formula & system & method & remark & result \\
\hline
amorphous InGaZnO4 of low density (5.53 g/cm³) & Ga atom (bonded to 4 O; 3.63 Å from the defect) at an O vacancy (charge 0; the missing O was bonded to 1 In, 1 Ga and 2 Zn; nearest metals In at 1.9 Å, Zn at 2.0 Å, Zn at 2.2 Å, Ga at 2.3 Å and Zn at 3.6 Å) & LAK on r2SCAN geometries & such values missed their lab check; a learned potential made the glass & gallium-71 quadrupolar coupling C_Q -26.2 MHz \\
non-crystalline Ga2O3 & Ga atom (bonded to 5 O; 3.75 Å from the defect) at interstitial H (charge -1; as H on metal; nearest metals Ga at 1.6 Å, Ga at 2.1 Å, Ga at 2.8 Å, Ga at 2.8 Å and Ga at 3.5 Å) & DFT-r2SCAN & such values missed their lab check; a learned potential made the glass; usually not the lowest form at this charge & gallium-71 quadrupolar coupling C_Q 13.4 MHz; η (EFG) 0.50 \\